r²SCAN+rVV10 gives zirconium replacing arsenic in monoclinic As2Se3 (space group P2_1/c, no. 14) (4e site, 3-fold Se coordination, ⟨d⟩ = 2.42 Å) (remark: this charge state isn't settled) a shortest Zr–Se bond length, q = +1 of 2.61 angstrom, an off-centre displacement of the Zr atom at charge +1 of 0.76 angstrom, a shortest Zr–Se bond length, q = 0 of 2.63 angstrom, an off-centre displacement of the Zr atom at charge 0 of 0.78 angstrom, a shortest Zr–Se bond length, q = -2 of 2.63 angstrom and an off-centre displacement of the Zr atom at charge -2 of 0.69 angstrom.